Simulation summary

GaAlNAs in P3m1, (11-20) surface, 7.0 Å film / DFT-PBE (remark: doubtful: it includes the strain energy of another functional's geometry) / γ_surf: -0.1 J/m^2
GaInO3 (0001) surface in R-3, d_slab = 9.4 Å / MACE-MPA-0+D3(BJ) (machine-learned potential) / γ_surf: 1.5 J/m^2
Cs2CdF4 (001) surface in I4/mmm, d_slab = 22.3 Å / vdW-DF-cx (remark: doubtful: it includes the strain energy of another functional's geometry) / γ_surf: 0.2 J/m^2
PbSi2Ge3 (010) surface in Imm2, d_slab = 18.3 Å / SevenNet-0 (machine-learned potential) / γ_surf: 0.7 J/m^2
ZrCu2Cd (110) surface in Fm-3m, d_slab = 6.8 Å / SevenNet-0 (machine-learned potential) / γ_surf: 1.3 J/m^2
YScN2 (110) surface in P4/mmm, d_slab = 4.7 Å / DFT (LDA) (remark: doubtful: it includes the strain energy of another functional's geometry) / γ_surf: 1.2 J/m^2
cubic ZnTe (110) surface, d_slab = 13.1 Å / DFT (LDA) (remark: doubtful: it includes the strain energy of another functional's geometry) / γ_surf: 0.4 J/m^2; vs measured: surface energy = 0.56 J/m² ((110) face, fracture energy, fracture experiments)
BaAg2HfO4 (010) surface in C2/m, d_slab = 5.1 Å / MACE-MPA-0 (machine-learned potential) / γ_surf: 0.7 J/m^2
InC (0001) surface in P63/mmc, d_slab = 5.0 Å / WC / γ_surf: 0.5 J/m^2
quartz (SiO2) in P3221, (0001) surface, d_slab = 12.7 Å / DFT-PBEsol / γ_surf: 2.4 J/m^2; vs measured: SiO2 (quartz, P3121): mean surface energy = 0.78 J/m² (powder)
CuPt-ordered In2PAs in R3m, (11-20) surface, 8.5 Å film / PET-OMat-S (machine-learned potential) / γ_surf: 0.5 J/m^2
TiIrO4 (010) surface in Cmmm, d_slab = 6.5 Å / SevenNet-l3i5 (machine-learned potential) / γ_surf: 0.6 J/m^2
Fe2GeSi (100) surface in P21, d_slab = 13.7 Å / DFT-PBE / γ_surf: 1.6 J/m^2
Li3Sb (11-20) surface in P63/mmc, d_slab = 6.8 Å / DFT-PBE (remark: doubtful: it includes the strain energy of another functional's geometry) / γ_surf: 0.7 J/m^2
LiCdPtSn (110) surface in F-43m, d_slab = 6.9 Å / PET-OMAD-S (machine-learned potential) / γ_surf: 0.8 J/m^2
rhombohedral Sb (11-20) surface in R-3m, d_slab = 8.8 Å / MACE-MPA-0 (machine-learned potential) / γ_surf: 0.3 J/m^2